First-principles data

crystal & symmetry & case & theory & remark & phonon thermal conductivity normal to the c-axis at room temperature [W/(m·K)] & lattice contribution to the thermal conductivity in the c direction at room temperature [W/(m·K)] \\
\hline
4H-SiC & P63mc & interstitial Fe, 4H polytype, neutral, 2 unpaired electrons, 1e20 defects/cm³ & HSE06 (partly with r2SCAN force constants) + T-matrix and Boltzmann transport & the same calculation in r2SCAN missed its lab check; leaves out scattering by the defect's spin or reorientation; from a small supercell, whose images affect the defect strongly & 158 & 138 \\